1. Y3IrNi2Al3 (P-62m): PET-OMat-S (machine-learned potential) elastic stiffness c44 45.99 GPa, isotropic Poisson ratio (VRH) 0.387, polycrystalline P-wave velocity 4.413 km s⁻¹, polycrystalline transverse sound velocity 1.897 km s⁻¹, Debye temperature (elastic) 240.4 K